Relaxed structures from a DFT study of the reaction N-SiH2(NEt2)* + NH2 → N-SiH(NH2)(NEt2)* + H (ligand's substitution by a radical; following N-H* + SiH2(NEt2)2 → N-SiH2(NEt2)* + HNEt2; the grafted Si is bonded to one NH of the surface) on β-Si3N4(0001) with 6.0 NH2 and 6.0 NH per nm²

They can include metastable forms and reference structures, such as a clean host or a free molecule. Learned potentials proposed many of the starting structures, and made any amorphous part.

A slab (C4H58N71Si46, net moment 1 μB), relaxed in r2SCAN+rVV10 with the first 60 atoms held:
179
Lattice="13.1581 0 0 -6.5791 11.3953 0 0 0 27.5" pbc="T T F"
H 10.907 0.976 6
H 6.859 1.361 6
H 1.971 1.461 6
H 4.328 4.775 6
H 0.28 5.159 6
H 8.55 5.26 6
H -2.251 8.573 6
H 6.859 8.958 6
H 1.971 9.058 6
H 4.546 1.866 6.36
H -0.657 2.727 6.36
H 9.269 3.005 6.359
H -2.033 5.664 6.36
H 5.922 6.525 6.36
H 2.689 6.803 6.359
H 4.546 9.463 6.36
H -0.657 10.323 6.36
H -3.89 10.602 6.359
N 8.772 0 7.197
Si 10.487 0.212 7.197
Si 7.731 1.379 7.197
Si 1.52 2.207 7.197
N -0.203 2.392 7.197
N 4.609 2.426 7.197
N 8.752 2.779 7.197
N 2.193 3.798 7.197
Si 3.908 4.011 7.197
Si 1.152 5.177 7.197
Si 8.099 6.006 7.197
N -1.97 6.225 7.197
N 6.376 6.191 7.197
N 2.173 6.577 7.197
N -4.386 7.597 7.197
Si -2.672 7.809 7.197
Si 7.731 8.975 7.197
Si 1.52 9.804 7.197
N -0.203 9.989 7.197
N 4.609 10.023 7.197
N -4.406 10.375 7.197
N 4.386 0 8.649
N 10.985 1.02 8.649
N 1.97 1.372 8.649
N 6.783 1.406 8.649
Si 5.059 1.591 8.649
Si -1.152 2.42 8.649
Si 9.251 3.586 8.649
N -2.193 3.799 8.649
N 4.406 4.818 8.649
N 0.203 5.205 8.649
N 8.549 5.171 8.649
Si -1.52 5.389 8.649
Si 5.427 6.218 8.649
Si 2.672 7.384 8.649
N 4.386 7.597 8.649
N -2.173 8.617 8.649
N 1.97 8.969 8.649
N 6.782 9.003 8.649
Si 5.059 9.188 8.649
Si -1.152 10.017 8.649
Si -3.908 11.183 8.649
Si 10.492 0.202 10.102
Si 7.739 1.389 10.103
Si 1.506 2.208 10.102
N -0.219 2.392 10.094
N 4.62 2.414 10.095
N 8.759 2.792 10.094
N 2.194 3.799 10.13
Si 3.915 3.998 10.102
Si 1.159 5.189 10.102
Si 8.085 6.005 10.103
N -1.963 6.211 10.093
N 6.359 6.192 10.096
N 2.181 6.592 10.095
N -4.386 7.595 10.132
Si -2.665 7.797 10.101
Si 7.74 8.985 10.1
Si 1.506 9.803 10.105
N -0.219 9.987 10.093
N 4.618 10.011 10.094
N -4.399 10.388 10.093
N 2.194 11.394 10.131
N 4.387 0.002 11.641
N 10.991 1.001 11.556
N 1.952 1.375 11.555
N 6.799 1.416 11.558
Si 5.08 1.586 11.556
Si -1.163 2.409 11.556
Si 9.242 3.599 11.558
N 10.962 3.796 11.647
N 4.413 4.801 11.558
N 0.213 5.216 11.554
N 8.524 5.173 11.56
Si -1.507 5.382 11.553
Si 5.414 6.208 11.557
Si 2.665 7.403 11.556
N -2.17 8.599 11.556
N 1.948 8.975 11.565
N 6.797 9.013 11.557
Si 5.078 9.185 11.551
Si -1.165 10.007 11.552
Si -3.909 11.2 11.551
N 4.386 7.6 11.653
N -0.153 2.428 12.934
N 4.57 2.449 12.939
N 8.752 2.72 12.94
N -2.03 6.245 12.931
N 6.417 6.221 12.942
N 2.185 6.5 12.927
N -0.162 10.028 12.931
N 4.578 10.058 12.935
N -4.394 10.321 12.933
Si 10.481 0.235 13.025
Si 7.725 1.356 13.026
Si 1.539 2.205 13.02
Si 3.9 4.018 13.018
Si 1.142 5.147 13.017
Si 8.112 6.005 13.024
Si -2.684 7.821 13.017
Si 7.732 8.964 13.014
Si 1.528 9.812 13.036
N 2.198 3.792 13.179
N 8.767 7.596 13.187
N 2.201 11.389 13.191
H 4.16 1.817 13.625
H 9.51 2.673 13.621
H -0.486 3.108 13.618
H -2.446 5.613 13.615
H 2.935 6.461 13.616
H 6.059 6.868 13.641
H 4.26 9.41 13.647
H -3.639 10.278 13.617
H -0.512 10.691 13.622
H 1.591 7.932 14.27
N 10.925 1.155 14.414
N 6.731 1.276 14.436
N 2.098 1.375 14.429
N 4.346 4.899 14.448
N 0.134 5.092 14.418
N 8.668 5.174 14.43
N -2.231 8.714 14.427
N 1.901 8.893 14.438
H 11.9 1.388 14.526
H -0.544 5.84 14.491
H -1.244 8.906 14.533
N 6.75 8.959 14.456
H 1.793 0.421 14.56
H 6.074 2.023 14.603
H 8.373 4.217 14.561
H 5.338 5.045 14.582
H 6.197 9.8 14.573
H 10.522 0.817 15.277
H 7.225 1.014 15.279
H 2.014 1.91 15.282
H 3.928 4.505 15.282
H 0.662 5.032 15.281
H 8.612 5.703 15.289
H -2.619 8.345 15.285
H 7.322 8.811 15.281
H 4.987 8.179 15.59
H 3.948 6.933 15.858
Si 2.796 8.985 15.885
H 3.378 10.352 15.972
N 4.122 7.913 16.052
H 0.146 9.477 16.124
H 1.534 6.746 16.484
H -0.736 7.403 17.232
N 1.702 8.658 17.207
C 0.369 9.255 17.168
H -1.696 8.851 17.61
C -0.726 8.369 17.743
H 0.37 10.221 17.695
H 3.175 7.847 18.406
C 2.221 8.356 18.542
H -0.593 8.188 18.811
H 3.08 10.306 18.946
H 1.55 7.646 19.035
C 2.414 9.585 19.424
H 1.47 10.087 19.642
H 2.858 9.293 20.377

A slab (C4H58N71Si46, net moment 1 μB), relaxed in r2SCAN+rVV10 with the first 60 atoms held:
179
Lattice="13.1581 0 0 -6.5791 11.3953 0 0 0 27.5" pbc="T T F"
H 10.907 0.976 6
H 6.859 1.361 6
H 1.971 1.461 6
H 4.328 4.775 6
H 0.28 5.159 6
H 8.55 5.26 6
H -2.251 8.573 6
H 6.859 8.958 6
H 1.971 9.058 6
H 4.546 1.866 6.36
H -0.657 2.727 6.36
H 9.269 3.005 6.359
H -2.033 5.664 6.36
H 5.922 6.525 6.36
H 2.689 6.803 6.359
H 4.546 9.463 6.36
H -0.657 10.323 6.36
H -3.89 10.602 6.359
N 8.772 0 7.197
Si 10.487 0.212 7.197
Si 7.731 1.379 7.197
Si 1.52 2.207 7.197
N -0.203 2.392 7.197
N 4.609 2.426 7.197
N 8.752 2.779 7.197
N 2.193 3.798 7.197
Si 3.908 4.011 7.197
Si 1.152 5.177 7.197
Si 8.099 6.006 7.197
N -1.97 6.225 7.197
N 6.376 6.191 7.197
N 2.173 6.577 7.197
N -4.386 7.597 7.197
Si -2.672 7.809 7.197
Si 7.731 8.975 7.197
Si 1.52 9.804 7.197
N -0.203 9.989 7.197
N 4.609 10.023 7.197
N -4.406 10.375 7.197
N 4.386 0 8.649
N 10.985 1.02 8.649
N 1.97 1.372 8.649
N 6.783 1.406 8.649
Si 5.059 1.591 8.649
Si -1.152 2.42 8.649
Si 9.251 3.586 8.649
N -2.193 3.799 8.649
N 4.406 4.818 8.649
N 0.203 5.205 8.649
N 8.549 5.171 8.649
Si -1.52 5.389 8.649
Si 5.427 6.218 8.649
Si 2.672 7.384 8.649
N 4.386 7.597 8.649
N -2.173 8.617 8.649
N 1.97 8.969 8.649
N 6.782 9.003 8.649
Si 5.059 9.188 8.649
Si -1.152 10.017 8.649
Si -3.908 11.183 8.649
Si 10.493 0.202 10.102
Si 7.74 1.389 10.1
Si 1.507 2.209 10.101
N -0.218 2.392 10.093
N 4.617 2.413 10.09
N 8.763 2.791 10.094
N 2.192 3.8 10.128
Si 3.914 3.999 10.106
Si 1.16 5.189 10.101
Si 8.083 6.005 10.102
N -1.96 6.212 10.095
N 6.358 6.189 10.096
N 2.18 6.594 10.097
N -4.386 7.596 10.132
Si -2.665 7.797 10.1
Si 7.739 8.986 10.1
Si 1.505 9.802 10.11
N -0.219 9.987 10.094
N 4.616 10.01 10.094
N -4.401 10.388 10.094
N 2.194 11.393 10.135
Si 5.075 1.583 11.546
N 10.992 1.003 11.558
N 1.948 1.376 11.555
N 6.797 1.417 11.552
Si -1.158 2.41 11.555
Si 9.253 3.601 11.553
N -2.187 3.8 11.647
N 4.41 4.792 11.564
N 0.22 5.225 11.558
N 8.533 5.172 11.555
Si -1.5 5.388 11.556
Si 5.411 6.196 11.558
Si 2.668 7.406 11.555
N -2.168 8.599 11.555
N 1.939 8.976 11.578
N 6.794 9.015 11.555
Si 5.076 9.182 11.55
Si -1.168 10.009 11.551
Si -3.917 11.2 11.555
N -2.199 11.394 11.638
N 4.387 7.597 11.655
N -0.15 2.429 12.936
N 4.566 2.439 12.924
N 8.769 2.719 12.932
N 6.427 6.22 12.932
N -2.02 6.251 12.938
N 2.197 6.502 12.931
N -0.171 10.048 12.936
N 4.557 10.051 12.93
N -4.412 10.322 12.937
Si 10.475 0.234 13.022
Si 7.723 1.369 13.015
Si 1.545 2.208 13.023
Si 3.908 4.006 13.046
Si 1.151 5.149 13.018
Si 8.119 6.004 13.017
Si -2.687 7.823 13.014
Si 7.722 8.958 13.015
Si 1.519 9.818 13.055
N 8.771 0.003 13.205
N 2.199 3.797 13.175
N 8.768 7.596 13.187
H 4.184 1.81 13.627
H 9.519 2.674 13.621
H -0.485 3.112 13.615
H -2.432 5.616 13.621
H 6.083 6.879 13.626
H 4.179 9.41 13.619
H -3.664 10.292 13.629
H -0.52 10.726 13.612
H 2.915 6.54 13.651
H 1.765 7.911 14.21
N 10.947 1.127 14.426
N 2.106 1.383 14.429
N 6.716 1.351 14.424
N 0.155 5.101 14.428
N 8.676 5.17 14.425
N -2.232 8.728 14.417
N 1.926 8.893 14.442
N 6.714 8.903 14.432
H 11.929 1.368 14.47
H 6.062 2.119 14.509
N 4.45 4.68 14.527
H 5.423 4.962 14.515
H -1.246 8.936 14.491
H 1.771 0.451 14.617
H 8.369 4.216 14.552
H -0.506 5.854 14.554
H 6.102 9.698 14.568
H 3.918 5.402 15.001
H 10.664 0.655 15.276
H 7.263 1.258 15.268
H 2.161 1.95 15.263
H 0.661 4.906 15.282
H 8.604 5.699 15.283
H 4.696 7.774 15.257
H -2.595 8.353 15.283
H 7.24 8.717 15.276
N 3.845 7.59 15.786
Si 2.735 8.985 15.96
H 3.688 10.138 16.092
H -0.619 10.788 16.055
H -0.126 9.102 16.235
N 1.329 10.475 16.624
H 9.001 0.817 16.65
H 4.131 7.189 16.672
C -0.054 10.091 16.693
H 2.071 8.409 17.187
C 8.294 0.289 17.301
H 7.434 0.946 17.476
H -1.714 9.759 18.012
C -0.67 10.063 18.091
H 3.301 10.77 18.461
H -0.647 11.04 18.576
C 2.421 11.388 18.63
H -0.15 9.345 18.726
H 9.315 0.931 19.09
H 1.758 10.866 19.319

A slab (C4H58N71Si46, net moment 1 μB), relaxed in r2SCAN+rVV10 with the first 60 atoms held:
179
Lattice="13.1581 0 0 -6.5791 11.3953 0 0 0 27.5" pbc="T T F"
H 10.907 0.976 6
H 6.859 1.361 6
H 1.971 1.461 6
H 4.328 4.775 6
H 0.28 5.159 6
H 8.55 5.26 6
H -2.251 8.573 6
H 6.859 8.958 6
H 1.971 9.058 6
H 4.546 1.866 6.36
H -0.657 2.727 6.36
H 9.269 3.005 6.359
H -2.033 5.664 6.36
H 5.922 6.525 6.36
H 2.689 6.803 6.359
H 4.546 9.463 6.36
H -0.657 10.323 6.36
H -3.89 10.602 6.359
N 8.772 0 7.197
Si 10.487 0.212 7.197
Si 7.731 1.379 7.197
Si 1.52 2.207 7.197
N -0.203 2.392 7.197
N 4.609 2.426 7.197
N 8.752 2.779 7.197
N 2.193 3.798 7.197
Si 3.908 4.011 7.197
Si 1.152 5.177 7.197
Si 8.099 6.006 7.197
N -1.97 6.225 7.197
N 6.376 6.191 7.197
N 2.173 6.577 7.197
N -4.386 7.597 7.197
Si -2.672 7.809 7.197
Si 7.731 8.975 7.197
Si 1.52 9.804 7.197
N -0.203 9.989 7.197
N 4.609 10.023 7.197
N -4.406 10.375 7.197
N 4.386 0 8.649
N 10.985 1.02 8.649
N 1.97 1.372 8.649
N 6.783 1.406 8.649
Si 5.059 1.591 8.649
Si -1.152 2.42 8.649
Si 9.251 3.586 8.649
N -2.193 3.799 8.649
N 4.406 4.818 8.649
N 0.203 5.205 8.649
N 8.549 5.171 8.649
Si -1.52 5.389 8.649
Si 5.427 6.218 8.649
Si 2.672 7.384 8.649
N 4.386 7.597 8.649
N -2.173 8.617 8.649
N 1.97 8.969 8.649
N 6.782 9.003 8.649
Si 5.059 9.188 8.649
Si -1.152 10.017 8.649
Si -3.908 11.183 8.649
N 8.774 0.002 10.128
Si 10.493 0.203 10.104
Si 7.739 1.39 10.102
Si 1.505 2.209 10.101
N -0.221 2.39 10.094
N 4.62 2.415 10.092
N 8.759 2.794 10.095
N 2.193 3.798 10.119
Si 3.914 3.999 10.103
Si 1.158 5.185 10.101
Si 8.084 6.005 10.104
N -1.962 6.211 10.095
N 6.359 6.19 10.096
N 2.178 6.591 10.098
N -4.385 7.595 10.131
Si -2.665 7.797 10.103
Si 7.74 8.985 10.102
Si 1.51 9.806 10.109
N -0.216 9.987 10.092
N 4.62 10.012 10.096
N -4.399 10.388 10.093
N 0.213 5.2 11.55
Si -1.165 10.011 11.549
N 4.385 0.005 11.638
N 10.986 1.004 11.559
N 1.949 1.377 11.552
N 6.799 1.416 11.554
Si 5.079 1.59 11.553
Si -1.163 2.408 11.557
Si 9.245 3.6 11.56
N 4.406 4.799 11.555
N 8.529 5.174 11.56
Si -1.503 5.384 11.556
Si 5.409 6.201 11.557
Si 2.668 7.408 11.554
N 4.387 7.599 11.643
N -2.167 8.602 11.555
N 1.96 8.986 11.571
N 6.799 9.013 11.558
Si 5.078 9.181 11.553
Si -3.911 11.205 11.551
N 10.963 3.798 11.65
N -0.155 2.422 12.937
N 4.571 2.454 12.931
N 8.758 2.714 12.94
N 6.425 6.233 12.933
N -2.012 6.254 12.938
N 2.161 6.517 12.915
N -0.167 10.033 12.93
N 4.575 10.054 12.93
N -4.4 10.328 12.932
Si 10.482 0.227 13.027
Si 7.725 1.353 13.02
Si 1.542 2.211 13.017
Si 3.896 4.019 13.033
Si 1.142 5.155 13.015
Si 8.117 6.012 13.021
Si -2.677 7.827 13.02
Si 7.734 8.966 13.015
Si 1.524 9.804 13.051
N 2.19 3.801 13.153
N -4.382 7.6 13.187
N 2.2 11.385 13.195
H 4.173 1.824 13.626
H 9.511 2.669 13.626
H -0.489 3.101 13.621
H -2.422 5.622 13.624
H 6.057 6.86 13.644
H -3.653 10.3 13.624
H -0.507 10.712 13.61
H 4.358 9.454 13.719
H 2.555 6.879 13.773
N 10.94 1.131 14.429
N 6.709 1.295 14.415
N 2.112 1.396 14.425
N 0.165 5.109 14.436
N 8.671 5.175 14.427
N -2.241 8.729 14.431
H 11.921 1.367 14.488
N 4.431 4.708 14.517
H 5.426 4.903 14.513
N 1.761 8.889 14.508
N 6.766 8.948 14.464
H 1.788 0.461 14.619
H 6.047 2.046 14.55
H 8.37 4.219 14.551
H -0.506 5.852 14.567
H 1.006 8.208 14.562
H -1.271 8.979 14.552
H 6.192 9.77 14.611
H 3.966 5.565 14.79
H 10.638 0.667 15.278
H 7.188 1.066 15.272
H 2.17 1.966 15.257
H 0.683 4.93 15.286
H 8.601 5.701 15.287
H -2.643 8.379 15.289
H 7.351 8.795 15.278
H 3.671 9.923 15.536
H 5.117 7.991 15.816
Si 2.789 8.712 15.913
N 4.185 7.7 16.081
H 2.113 11.382 16.182
H 4.137 6.751 16.417
H 1.885 7.593 16.509
H -0.176 11.025 17.205
C 1.985 11.15 17.243
N 2.251 9.741 17.389
H 7.038 1.244 17.553
C 7.183 0.178 17.737
H 9.337 0.321 17.785
H 2.344 8.097 18.599
C 2.107 9.158 18.698
H 7.063 0.009 18.807
H 1.056 9.221 19.012
H 4.039 9.794 19.433
C 2.996 9.819 19.75
H 2.713 10.856 19.934
H 2.908 9.275 20.69

A slab (C4H57N71Si46), relaxed in r2SCAN+rVV10 with the first 60 atoms held:
178
Lattice="13.1581 0 0 -6.5791 11.3953 0 0 0 27.5" pbc="T T F"
H 10.907 0.976 6
H 6.859 1.361 6
H 1.971 1.461 6
H 4.328 4.775 6
H 0.28 5.159 6
H 8.55 5.26 6
H -2.251 8.573 6
H 6.859 8.958 6
H 1.971 9.058 6
H 4.546 1.866 6.36
H -0.657 2.727 6.36
H 9.269 3.005 6.359
H -2.033 5.664 6.36
H 5.922 6.525 6.36
H 2.689 6.803 6.359
H 4.546 9.463 6.36
H -0.657 10.323 6.36
H -3.89 10.602 6.359
N 8.772 0 7.197
Si 10.487 0.212 7.197
Si 7.731 1.379 7.197
Si 1.52 2.207 7.197
N -0.203 2.392 7.197
N 4.609 2.426 7.197
N 8.752 2.779 7.197
N 2.193 3.798 7.197
Si 3.908 4.011 7.197
Si 1.152 5.177 7.197
Si 8.099 6.006 7.197
N -1.97 6.225 7.197
N 6.376 6.191 7.197
N 2.173 6.577 7.197
N -4.386 7.597 7.197
Si -2.672 7.809 7.197
Si 7.731 8.975 7.197
Si 1.52 9.804 7.197
N -0.203 9.989 7.197
N 4.609 10.023 7.197
N -4.406 10.375 7.197
N 4.386 0 8.649
N 10.985 1.02 8.649
N 1.97 1.372 8.649
N 6.783 1.406 8.649
Si 5.059 1.591 8.649
Si -1.152 2.42 8.649
Si 9.251 3.586 8.649
N -2.193 3.799 8.649
N 4.406 4.818 8.649
N 0.203 5.205 8.649
N 8.549 5.171 8.649
Si -1.52 5.389 8.649
Si 5.427 6.218 8.649
Si 2.672 7.384 8.649
N 4.386 7.597 8.649
N -2.173 8.617 8.649
N 1.97 8.969 8.649
N 6.782 9.003 8.649
Si 5.059 9.188 8.649
Si -1.152 10.017 8.649
Si -3.908 11.183 8.649
Si 10.492 0.201 10.101
Si 7.738 1.39 10.103
Si 1.506 2.208 10.102
N -0.218 2.393 10.094
N 4.619 2.413 10.097
N 8.759 2.792 10.095
N 2.194 3.799 10.131
Si 3.915 3.998 10.102
Si 1.159 5.189 10.102
Si 8.085 6.005 10.102
N -1.962 6.212 10.094
N 6.36 6.191 10.095
N 2.181 6.591 10.094
N -4.386 7.596 10.13
Si -2.665 7.797 10.101
Si 7.739 8.986 10.101
Si 1.505 9.803 10.103
N -0.22 9.988 10.094
N 4.617 10.011 10.094
N -4.398 10.389 10.095
N 2.193 11.394 10.129
N 4.385 0.002 11.649
N 10.99 1.005 11.553
N 1.952 1.376 11.557
N 6.798 1.418 11.559
Si 5.079 1.587 11.56
Si -1.163 2.41 11.555
Si 9.244 3.6 11.558
N 10.963 3.798 11.647
N 4.411 4.802 11.557
N 0.214 5.218 11.556
N 8.528 5.173 11.557
Si -1.506 5.384 11.555
Si 5.417 6.207 11.556
Si 2.668 7.402 11.554
N -2.171 8.6 11.555
N 1.948 8.972 11.559
N 6.796 9.013 11.555
Si 5.077 9.186 11.552
Si -1.165 10.007 11.554
Si -3.912 11.198 11.557
N 4.387 7.599 11.652
N -0.155 2.426 12.935
N 4.574 2.455 12.945
N 8.749 2.726 12.941
N -2.023 6.248 12.934
N 6.418 6.215 12.941
N 2.188 6.506 12.931
N -0.159 10.024 12.931
N 4.572 10.06 12.931
N -4.407 10.321 12.939
Si 10.48 0.236 13.02
Si 7.724 1.361 13.027
Si 1.538 2.206 13.021
Si 3.899 4.022 13.018
Si 1.143 5.152 13.018
Si 8.114 6.004 13.021
Si -2.687 7.821 13.016
Si 7.721 8.96 13.02
Si 1.534 9.816 13.023
N 2.196 3.794 13.183
N 8.767 7.595 13.184
N 2.2 11.394 13.181
H 4.174 1.822 13.635
H 9.503 2.682 13.627
H -0.496 3.097 13.623
H -2.435 5.615 13.619
H 2.957 6.432 13.597
H 6.081 6.896 13.621
H 4.232 9.424 13.645
H -3.654 10.282 13.625
H -0.505 10.696 13.615
H 1.724 7.937 14.307
N 10.916 1.149 14.421
N 6.743 1.266 14.442
N 2.094 1.376 14.432
N 4.334 4.929 14.438
N 0.146 5.101 14.428
N 8.676 5.176 14.429
N -2.232 8.715 14.424
N 1.964 8.921 14.428
N 6.72 8.889 14.432
H 11.897 1.354 14.543
H -0.521 5.852 14.535
H -1.241 8.882 14.536
H 1.776 0.427 14.567
H 8.373 4.224 14.573
H 5.322 5.109 14.557
H 6.09 9.66 14.604
H 6.103 2.016 14.651
H 10.516 0.769 15.269
H 7.233 0.934 15.263
H 2.012 1.915 15.283
H 3.937 4.532 15.281
H 0.666 4.963 15.285
H 8.636 5.715 15.283
H -2.638 8.367 15.282
H 7.219 8.635 15.273
H -0.249 10.046 15.889
H 3.841 10.044 15.925
Si 2.561 9.276 15.979
H 3.363 7.055 16.196
N 2.776 7.714 16.695
C 0.092 10.145 16.922
N 1.543 10.301 16.914
H 9.011 1.537 16.987
H -0.048 8.022 17.314
H -0.36 11.071 17.294
H 2.971 7.661 17.683
C -0.409 8.959 17.742
H 7.432 1.439 17.77
H -1.502 8.938 17.763
C 8.486 1.175 17.874
C 2.091 11.064 18.029
H 3.161 10.847 18.111
H 8.875 1.707 18.746
H -0.055 9.016 18.774
H 1.642 10.733 18.977

A slab (C4H57N71Si46), relaxed in r2SCAN+rVV10 with the first 60 atoms held:
178
Lattice="13.1581 0 0 -6.5791 11.3953 0 0 0 27.5" pbc="T T F"
H 10.907 0.976 6
H 6.859 1.361 6
H 1.971 1.461 6
H 4.328 4.775 6
H 0.28 5.159 6
H 8.55 5.26 6
H -2.251 8.573 6
H 6.859 8.958 6
H 1.971 9.058 6
H 4.546 1.866 6.36
H -0.657 2.727 6.36
H 9.269 3.005 6.359
H -2.033 5.664 6.36
H 5.922 6.525 6.36
H 2.689 6.803 6.359
H 4.546 9.463 6.36
H -0.657 10.323 6.36
H -3.89 10.602 6.359
N 8.772 0 7.197
Si 10.487 0.212 7.197
Si 7.731 1.379 7.197
Si 1.52 2.207 7.197
N -0.203 2.392 7.197
N 4.609 2.426 7.197
N 8.752 2.779 7.197
N 2.193 3.798 7.197
Si 3.908 4.011 7.197
Si 1.152 5.177 7.197
Si 8.099 6.006 7.197
N -1.97 6.225 7.197
N 6.376 6.191 7.197
N 2.173 6.577 7.197
N -4.386 7.597 7.197
Si -2.672 7.809 7.197
Si 7.731 8.975 7.197
Si 1.52 9.804 7.197
N -0.203 9.989 7.197
N 4.609 10.023 7.197
N -4.406 10.375 7.197
N 4.386 0 8.649
N 10.985 1.02 8.649
N 1.97 1.372 8.649
N 6.783 1.406 8.649
Si 5.059 1.591 8.649
Si -1.152 2.42 8.649
Si 9.251 3.586 8.649
N -2.193 3.799 8.649
N 4.406 4.818 8.649
N 0.203 5.205 8.649
N 8.549 5.171 8.649
Si -1.52 5.389 8.649
Si 5.427 6.218 8.649
Si 2.672 7.384 8.649
N 4.386 7.597 8.649
N -2.173 8.617 8.649
N 1.97 8.969 8.649
N 6.782 9.003 8.649
Si 5.059 9.188 8.649
Si -1.152 10.017 8.649
Si -3.908 11.183 8.649
Si 10.493 0.2 10.104
Si 7.739 1.386 10.102
Si 1.505 2.208 10.102
N -0.221 2.391 10.096
N 4.619 2.414 10.095
N 8.761 2.79 10.092
N 2.193 3.799 10.131
Si 3.915 3.998 10.102
Si 1.161 5.19 10.101
Si 8.085 6.008 10.1
N -1.961 6.211 10.094
N 6.36 6.19 10.095
N 2.18 6.593 10.096
N -4.385 7.597 10.128
Si -2.664 7.797 10.1
Si 7.739 8.986 10.1
Si 1.506 9.801 10.11
N -0.219 9.988 10.091
N 4.618 10.009 10.096
N -4.4 10.389 10.093
N 2.194 11.392 10.132
Si 9.246 3.604 11.547
Si -1.167 10.011 11.548
N 4.384 0.005 11.639
N 10.989 0.999 11.561
N 1.947 1.375 11.557
N 6.8 1.42 11.557
Si 5.081 1.589 11.557
Si -1.165 2.404 11.559
N 4.411 4.799 11.557
N 0.217 5.218 11.556
N 8.533 5.177 11.553
Si -1.503 5.383 11.553
Si 5.414 6.205 11.555
Si 2.666 7.405 11.559
N -2.167 8.599 11.553
N 1.941 8.973 11.574
N 6.798 9.01 11.555
Si 5.078 9.182 11.554
Si -3.911 11.201 11.552
N -2.193 3.797 11.65
N 4.386 7.597 11.65
N -0.157 2.43 12.943
N 4.576 2.454 12.942
N 8.742 2.73 12.926
N -2.018 6.247 12.934
N 6.422 6.217 12.937
N 2.19 6.509 12.938
N -0.169 10.043 12.925
N 4.575 10.056 12.931
N -4.397 10.319 12.932
Si 10.473 0.222 13.031
Si 7.721 1.36 13.027
Si 1.539 2.205 13.023
Si 3.902 4.02 13.021
Si 1.149 5.154 13.017
Si 8.116 6.006 13.016
Si -2.68 7.821 13.014
Si 7.732 8.958 13.013
Si 1.519 9.811 13.049
N 2.197 3.793 13.183
N -4.383 7.592 13.181
N 2.194 11.393 13.188
H 4.185 1.821 13.637
H -0.469 3.148 13.599
H -2.423 5.614 13.622
H 2.964 6.431 13.599
H 6.076 6.882 13.627
H -3.648 10.288 13.622
H -0.528 10.706 13.609
H 9.444 2.8 13.653
H 4.288 9.437 13.684
H 1.731 7.927 14.301
N 2.1 1.372 14.429
N 4.334 4.932 14.425
N 0.144 5.094 14.424
N 8.661 5.168 14.433
N -2.226 8.71 14.423
N 6.743 8.915 14.436
N 10.974 0.98 14.496
N 6.763 1.297 14.45
H 11.853 1.474 14.518
H -0.512 5.853 14.546
H -1.235 8.873 14.543
N 1.896 8.919 14.469
H 1.771 0.429 14.574
H 8.26 4.257 14.604
H 5.312 5.13 14.578
H 6.152 9.724 14.575
H 6.115 2.037 14.669
H 10.283 1.384 15.109
H 7.227 0.914 15.264
H 2.04 1.914 15.28
H 3.872 4.651 15.278
H 0.653 4.918 15.28
H 8.634 5.731 15.273
H -2.638 8.367 15.28
H 7.28 8.725 15.273
H -0.291 10.192 15.7
H 4.362 10.657 15.823
Si 2.464 9.234 16.058
H 4.793 9.091 16.211
N 4.069 9.791 16.27
H 2.452 7.887 16.707
C -0.002 10.277 16.748
N 1.452 10.411 16.827
H 9.075 1.572 17.111
H -0.238 8.149 17.097
H -0.462 11.206 17.105
H -1.662 9.114 17.519
C -0.569 9.095 17.531
H 7.395 1.565 17.657
C 8.405 1.227 17.902
C 1.898 11.105 18.036
H 2.928 10.814 18.245
H -0.245 9.117 18.573
H 8.7 1.715 18.833
H 1.295 10.789 18.899
